When a Zn atom (bonded to 5 O; 3.77 Å from the defect) at an O vacancy (charge 0; the missing O was bonded to 2 In and 2 Zn; nearest metals Zn at 1.6 Å, Zn at 1.8 Å, In at 1.9 Å, In at 2.8 Å and Zn at 2.9 Å) in non-crystalline In-Zn oxide of metal composition In:Zn = 1:3 is calculated with HSE06 on r2SCAN geometries (remark: such values missed their lab check; a learned potential made the glass), the ⁶⁷Zn quadrupolar coupling constant C_Q is 15.2 MHz. We ran LAK on r2SCAN geometries on a Zn atom (bonded to 4 O at 1.95 to 2.08 Å) in amorphous phase of In-Ga-Zn-O with 3:1:2 cation stoichiometry (quenched, defect-free, sample ID 1) (remark: such values missed their lab check; a learned potential made the glass) and found that its ⁶⁷Zn quadrupolar coupling constant C_Q is -18.0 MHz. When a Zn atom (bonded to 4 O at 1.93 to 2.25 Å) in amorphous phase of In-Ga-Zn-O with 5:1:6 cation stoichiometry (quenched, defect-free, sample ID 2) is calculated with r2SCAN with semicore states (remark: such values missed their lab check; a learned potential made the glass), the ⁶⁷Zn quadrupolar coupling constant C_Q is 27.1 MHz. When a Zn atom (bonded to 4 O; 3.69 Å from the defect) at an O vacancy holding one H (charge -1; as H on metal; the missing O was bonded to 2 In and 2 Zn; nearest metals Zn at 1.6 Å, In at 1.9 Å, Zn at 2.3 Å, In at 2.8 Å and Zn at 3.5 Å) in amorphous phase of In-Ga-Zn-O with 1:1:2 cation stoichiometry is calculated with LAK on r2SCAN geometries (remark: such values missed their lab check; a learned potential made the glass; metals trap two of the electrons, and in HSE06 such forms are almost never as stable as charge +1), the ⁶⁷Zn quadrupolar coupling constant C_Q is 15.3 MHz. We ran LAK on r2SCAN geometries on a Zn atom (bonded to 4 O; 3.83 Å from the defect) at interstitial H (charge -1; as H on metal; nearest metals Ga at 1.7 Å, Ga at 2.0 Å, Zn at 2.9 Å, Ga at 2.9 Å and Ga at 3.4 Å) in low-density non-crystalline InGaZnO4 (mass density 5.53 g/cm³) (remark: such values missed their lab check; a learned potential made the glass; usually not the lowest form at this charge; includes a lasting rearrangement of the glass) and found that its ⁶⁷Zn quadrupolar coupling constant C_Q is -19.7 MHz. When a Zn atom (bonded to 4 O; 3.55 Å from the defect) at an O vacancy (charge 0; the missing O was bonded to 1 Ga and 3 Zn; nearest metals Zn at 1.3 Å, Zn at 1.6 Å, Zn at 1.8 Å, Ga at 2.3 Å and Zn at 3.3 Å) in amorphous Ga-Zn oxide (Ga:Zn = 1:5) is calculated with HSE06 on r2SCAN geometries (remark: such values missed their lab check; a learned potential made the glass), the ⁶⁷Zn quadrupolar coupling constant C_Q is 19.0 MHz. When a Zn atom (bonded to 4 O; 2.86 Å from the defect) at interstitial H (charge -1; as H on metal; nearest metals Zn at 1.6 Å, Zn at 1.7 Å, Zn at 2.9 Å, Ga at 3.0 Å and Zn at 3.2 Å) in amorphous Ga-Zn oxide (Ga:Zn = 1:2) is calculated with LAK on r2SCAN geometries (remark: such values missed their lab check; a learned potential made the glass; usually not the lowest form at this charge), the ⁶⁷Zn quadrupolar coupling constant C_Q is 32.8 MHz. We ran r2SCAN on a Zn atom (bonded to 4 O at 1.92 to 2.08 Å) in amorphous phase of In-Ga-Zn-O with 1:1:4 cation stoichiometry (quenched, defect-free, sample ID 4) (remark: such values missed their lab check; a learned potential made the glass) and found that its ⁶⁷Zn quadrupolar coupling constant C_Q is 20.8 MHz and its EFG tensor asymmetry is 0.80.